First-principles data

When TiMo₃Se₂Te₆ [P3m1, #156] is calculated with rVV10, the DOS near EF (about ±0.4 eV) is 0.328 states/eV per atom.
When a neutral missing titanium atom (VTi) in TiTaW₂ [P4mm, #99] (32-atom cell) is calculated with r²SCAN, the DOS near EF (about ±0.4 eV) is 0.982 states/eV per atom.
When Bi substituting for Mn in Cs2MnSnTe4 [P-1] (1 in 4) is calculated with PET-OMat-S (machine-learned potential), the substitution energy is 0.62 eV.
When the (100) face of Ca₂Cu₂Ga [Immm, #71] (8.5 Å film) is calculated with r2SCAN+D3(BJ)-ATM, the work function is 3.13 eV.